First-principles data

Mn substituting for Si at the (110) twin boundary in MnP-type NiSi, substituting for Si 3.3 Å from the boundary plane, one solute atom per 0.68 nm²; r2SCAN (remark: not checked against measurements); solute binding energy relative to a substitutional site in bulk NiSi, negative if bound: -0.08 eV
zinc-blende BP, interstitial W, Δμi = 0 for all elements, relative to the elemental phases; r2SCAN with HSE06 band edges (remark: a lower state may be missing; not checked against measurements); midgap formation energy: 7.04 eV; stable charge state q at midgap EF: 0.00 e
surface reaction BHBr₂_ads → BHBr_ads + Br_ads on single-crystal Mo(110); optB88-vdW//rev-vdW-DF2 (remark: the same calculation in rev-vdW-DF2 missed its lab check; the saddle is mainly another motion than the bond's breaking); ETS − EIS, with the adsorbed reactant as initial state: 0.02 eV; Ea,app (from the gas-phase reactant): -2.67 eV
a-Si₃N₄ with 4.3 NH₂/nm² and 4.3 NH/nm², dicarbonyl(methylcyclopentadienyl)(nitrosyl)molybdenum adsorbed on a full inhibitor layer of acetylacetone (enol) (bound by Hacac + NH2* → C5H7O2* + NH3; 3.4 per nm²), less one molecule per cell,, 1.16 nm² supercell; transition-state theory on ωB97M-V//r2SCAN+rVV10 (remark: not checked against measurements; one patch of a glass that a learned potential made; the slab has a lower form; with estimated vibrations); Arrhenius activation energy of molecular desorption at 250 °C: 0.82 eV; log10 k_des (k_des in s⁻¹) for desorption of the intact molecule at 150 °C: 8.1; log10 k_des (k_des in s⁻¹) for desorption of the intact molecule at 250 °C: 10.0; log10 k_des (k_des in s⁻¹) for desorption of the intact molecule at 350 °C: 11.2
third transition state in the aqueous cleavage of the Si-Si bond of Si(SiH3)(SnH3)(OH)-SiH3 (a cluster model of SiGeSn) by F⁻, 3 further explicit waters, etchant at 1 mol/L, associative path; at this point: H transfer; B3LYP-D4/C-PCM; length of the Si–Si bond to the leaving group: 4.029 Å; imaginary frequency (absolute value): 848 cm-1
the gas-phase reaction AlMe2(NEtMe) → AlHMe2 + MeN=CHMe; CCSD(T)//PBE0-D3(BJ) (remark: not checked against measurements; the saddle lies below the separated products); single-step enthalpy barrier at 298 K: 149.2 kJ/mol
purple gold (AuAl₂); RPBE; unit-cell parameter a: 6.100 Å; vs measured: a = 5.997 Å (293 K, specimen composition Al1.95Au, X-ray diffraction)
SnCl₄ adsorbed on hydroxylated α-cristobalite SiO₂(101) with 4.9 single Si–OH groups per nm², coverage 0.61 × 10¹⁴ cm⁻², molecular state; RPBE-D3//r2SCAN+rVV10 (remark: the same calculation in r2SCAN+rVV10 missed its lab check); E_ads (negative for stable adsorption): -0.41 eV
non-crystalline InGaZnO₄ formed by cooling at 3 kelvin per picosecond, O atom (bonded to 2 In and 1 Zn; 3.19 Å from the defect) at interstitial H (charge -1; as H on metal; nearest metals Zn at 1.6 Å, In at 1.8 Å, In at 3.4 Å, In at 3.4 Å and Zn at 3.4 Å); r2SCAN (remark: not checked against measurements; a learned potential made the glass; usually not the lowest form at this charge; includes a lasting rearrangement of the glass; without the cell's charged background, about 0.2 eV higher per unit of positive charge; with the core hole its sign may differ); initial-state O 1s core-level binding energy shift relative to the O average in the defect-free film: -0.58 eV; initial-state O 1s core-level shift (CLS) from the same atom's binding energy in the pristine structure: 0.22 eV
aqueous reaction HF + H13FSi9 (SMILES F[Si]12[SiH2][SiH]3[SiH2][SiH]([SiH2][SiH]1[SiH2]3)[SiH2]2) → H14F2Si9 (SMILES F[Si]1(F)[SiH2][SiH]2[SiH2][SiH]([SiH3])[SiH2][SiH]1[SiH2]2), 1 molar in pure water, molecules treated as undissociated, explicit solvent omitted; PBE0-D3(BJ)/SMD//B3LYP-D4 (remark: checked against only a few measurements; the continuum hydrates HF too weakly); reaction free energy at 25 °C: -83.6 kJ/mol
orthorhombic antipolar Hf₀.₅Zr₀.₅O₂ (space group No. 61, Pbca) containing titanium on 6.25% of its cation sites, epitaxially strained to the (001) plane of the polar phase at +2% biaxial strain, in its own lowest-energy orientation, single Hf₁₅Zr₁₅Ti₂O₆₄ SQS; r2SCAN+rVV10; average effective coordination number of O: 3.4; average length of bonds to O: 2.142 Å
an isolated pair of neutral N and Ar atoms, lowest electronic state found, relative to the separate atoms; scalar-relativistic MP2 (remark: not checked against measurements); interatomic potential energy U(r) at r = 0.8 Å: 75.41 eV; interatomic potential energy U(r) at r = 0.9 Å: 44.05 eV; interatomic potential energy U(r) at r = 1 Å: 26.28 eV; interatomic potential energy U(r) at r = 1.1 Å: 16.25 eV; interatomic potential energy U(r) at r = 1.2 Å: 10.60 eV; interatomic potential energy U(r) at r = 1.3 Å: 7.385 eV
gaseous CrOBr3⁺, singlet, cation of: tribromooxochromium; ωB97X-D3(BJ) (remark: a ground state's spin is unsure); Cr partial atomic charge (Hirshfeld): 0.61 e; O partial atomic charge (Hirshfeld): -0.10 e; q_Hirshfeld per Br atom: 0.17 e
free pair of neutral chlorine and nickel atoms, ΔE = E_pair − ΣE_atom, lowest electronic state identified; scalar-relativistic r2SCAN (remark: not checked against measurements); interatomic potential energy U(r) at r = 0.5 Å: 910.2 eV; interatomic potential energy U(r) at r = 0.6 Å: 510.0 eV; interatomic potential energy U(r) at r = 0.7 Å: 277.1 eV; interatomic potential energy U(r) at r = 0.8 Å: 155.8 eV; interatomic potential energy U(r) at r = 0.9 Å: 91.89 eV; interatomic potential energy U(r) at r = 1 Å: 56.38 eV
an isolated pair of neutral Mg and Sr atoms, lowest electronic state found, spin-unrestricted; scalar-relativistic CCSD(T) (remark: unlike r2SCAN's); number of unpaired electrons (nα − nβ) at r = 0.7 Å: 2; number of unpaired electrons (nα − nβ) at r = 0.8 Å: 2; number of unpaired electrons (nα − nβ) at r = 0.9 Å: 2; number of unpaired electrons (nα − nβ) at r = 1 Å: 2; number of unpaired electrons (nα − nβ) at r = 2.6 Å: 0.00; number of unpaired electrons (nα − nβ) at r = 2.8 Å: 0.00
e + RuCl₂(CO)₃ → CO + RuCl₂(CO)₂+ + 2e (dissociative ionization, gas phase); ωB97M-V//ωB97X-D3(BJ) (remark: not checked against measurements; a ground state's spin is unsure); thermodynamic threshold (T = 0 K): 10.62 eV
In-Zn-O in the amorphous phase (In:Zn at. ratio 5:1), In atom (bonded to 5 O; 3.47 Å from the defect) at an O vacancy holding one H (charge +1; as H on metal; the missing O was bonded to 3 In; nearest metals In at 2.1 Å, In at 2.3 Å, In at 2.5 Å, In at 3.1 Å and In at 3.2 Å); r2SCAN (remark: not checked against measurements; a learned potential made the glass; without the cell's charged background, about 0.2 eV higher per unit of positive charge; with the core hole its sign may differ); initial-state In 1s core-level binding energy shift relative to the In average in the defect-free film: 0.30 eV; initial-state In 1s core-level shift (CLS) from the same atom's binding energy in the pristine structure: 0.03 eV
amorphous Al2O3 with 7.2 OH per nm², 1,3-diisopropylimidazol-2-ylidene adsorbed, 2.22 nm² cell; r2SCAN+rVV10 (remark: one patch of a glass that a learned potential made; the slab has a lower form); supercell dipole moment change due to adsorption, positive when the positive end points to the vacuum: 0.95 e Å; ΔE_ZPE of adsorption: 0.10 eV; harmonic adsorption entropy at 250 °C and 1 bar: -210 J/(mol K)
aqueous [Zn(NH3)3(H2O)3]²⁺, distorted octahedral, singlet; B3LYP-D4/C-PCM with no outer waters; bond distance d(O–H) for the H with the most positive atomic charge: 0.970 Å; E_ZPE: 487.3 kJ/mol; CN of Zn: 6
initially clean m-ZrO₂(1̄11) after O → 2 Br exchange at 3.0 O sites per nm², removal of one surface atom as ZrBr4(g), 1.33 nm² surface cell; HSE06//r2SCAN+rVV10 (remark: not checked against measurements; an upper bound); energy of removal at the most favourable site found, using surface ligands where any are needed: 4.09 eV
Ge dangling bond back-bonded to two Ge and one O near the Al₂O₃/Ge(001) interface, 0.3 Å into the Ge from interface 2, the lower (001) face of Ge against Al2O3, total charge 0, reaction: Ge• + H2 → Ge-H + H; HISS (remark: one path at one site in one model; the released atom ends up bonded, not free; an end point may not be fully relaxed; the path dips below its start; not checked against measurements); energy difference between final and initial states, E_f − Ei: 0.14 eV
a single Cu adatom on Cu(100) with a quarter monolayer of N; RPBE (remark: not checked against measurements; the added element's arrangement is assumed); Ea for hopping along the fast-diffusion direction: 0.692 eV
amorphous In-Ga-Zn oxide (In:Ga:Zn = 1:3:2), Ga atom (bonded to 4 O; 3.93 Å from the defect) at interstitial H (charge -1; as H on metal; nearest metals In at 1.8 Å, Zn at 2.2 Å, Zn at 2.9 Å, Zn at 2.9 Å and Ga at 3.1 Å); LAK on r2SCAN geometries (remark: such values missed their lab check; a learned potential made the glass; usually not the lowest form at this charge; includes a lasting rearrangement of the glass); C_Q (e²qQ/h) of ⁷¹Ga: 9.9 MHz
surface Si vacancy on Ir/Si-terminated IrSi(010) (MnP structure), without surface reconstruction; r2SCAN (remark: not checked against measurements; the perfect crystal would probably distort at 0 K; a lower path may exist; this ideal face wouldn't be stable in equilibrium; the crystal distorts easily, so it may depend on the cell); Vineyard attempt frequency across [100]: 50 THz; modulus of the imaginary normal-mode frequency at the saddle-point configuration, across [100]: 3.2 THz